r2SCAN predicts that HfZrAuIn intermetallic (space group P4mm, tetragonal) has a per-atom electron population of the occupied In(5s) states of 1.0, an EF-referenced center of mass of the occupied In 5s partial DOS of -6.26 eV, a per-atom electron population of the occupied In(5p) states of 2.3 and an EF-referenced center of mass of the occupied In 5p partial DOS of -2.99 eV.

r2SCAN+rVV10 predicts that C15H24N2O4 (space group P1) has a ρ of 1.37 g/cc.

r2SCAN gives SrAuIn intermetallic (space group P6̄m2, hexagonal) a principal component of the electric field gradient at the strontium site of -1.54 ×10²¹ V/m², an EFG asymmetry (Sr) of 0.00, an unsigned quadrupole coupling constant (QCC) of Sr of 11.4 MHz, a highest ν_NQR(Sr) of 1.90 MHz, a principal component of the electric field gradient at the indium site of 16.9 ×10²¹ V/m² and an EFG asymmetry (In) of 0.00.

r2SCAN predicts that CsZn4Sb3O12 (space group R3) has a per-atom electron population of the occupied Cs(5p) states of 5.9, a DOS-weighted average of E − E_VBM over occupied Cs 5p states of -5.65 eV, a per-atom electron population of the occupied Zn(3d) states of 9.9, a DOS-weighted average of E − E_VBM over occupied Zn 3d states of -4.07 eV, a per-atom electron population of the occupied Sb(5s) states of 0.7 and a DOS-weighted average of E − E_VBM over occupied Sb 5s states of -8.08 eV.

r2SCAN predicts that sodium scandium indium oxide (Na₂ScInO₄) (space group P2/m, monoclinic) has a mean atoms-in-molecules (AIM) basin volume for Na of 7.9 Å^3, a mean atoms-in-molecules (AIM) basin volume for Sc of 8.4 Å^3, a mean atoms-in-molecules (AIM) basin volume for In of 11.8 Å^3 and a mean atoms-in-molecules (AIM) basin volume for O of 15.0 Å^3.

r2SCAN+rVV10 predicts that C₁₄H₁₈MgO (space group C2/c, monoclinic) has a mh* (3° from a) of 9.7 mₑ and a hole effective mass along b of 19 mₑ.

r2SCAN gives Ba₃Mg₇In₂ intermetallic (space group P2/m, monoclinic) a heat of formation of -0.17 eV/atom.

r2SCAN gives HfTi5Mn4 (space group P4/mmm) a density of states at the Fermi level with spin-orbit coupling of 1.05 per eV per atom and an atomization energy per atom with SOC of 4.28 eV/atom.

r2SCAN predicts that cubic rubidium tetrahydroborate (space group F4̄3m, cubic) has an average net Bader charge per Rb atom of 0.87 e, an average net Bader charge per B atom of 1.79 e and an average net Bader charge per H atom of -0.67 e.

r2SCAN+rVV10 predicts that CdSb₂F₁₂ (space group P1̄, triclinic) has a hole density-of-states effective mass of 26 mₑ, a valence band effective density of states Nv at room temperature of 3.2e+21 cm^-3 and a ΔE(VB1–VB2) of 0.00 eV.

HSE06 gives rubidium copper magnesium chloride (Rb₃CuMg₂Cl₉) (space group C2/m, monoclinic) a calculated smallest direct band-gap energy Eg,dir of 2.33 eV.

r2SCAN gives Ba₃Sc₂(PO₄)₄ (space group P2₁/c, monoclinic) a calculated smallest direct band-gap energy Eg,dir of 5.46 eV.